DFT results

chalcopyrite-type Sb2SnZn, Al_Sn defect, doped with 12.5% aluminum | PBEsol | average of the 4 shortest interatomic distances from the doping site 2.679 Å